First-principles data

We ran HSE06 on Cs2K2Mg4SbAs3 [I4mm] and found that its incompressibility is 20 GPa.
We ran HSEsol on CaGe<sub>2</sub>P<sub>2</sub> [R-3m] and found that its mean density of states in a window of roughly ±0.4 eV centred on E<sub>F</sub> is 0.081 states/eV per atom.
We ran MEAM (force field) on the (010) surface of MnFe<sub>4</sub>Ni [Amm2] (slab thickness = 7.1 Å) and found that its surface energy is 2.25 J/m².
When the (100) surface of ScAlGe [P4/nmm] (slab thickness = 7.7 Å) is calculated with HISS (remark: doubtful: it includes the strain energy of another functional's geometry), the surface energy is 1.19 J/m².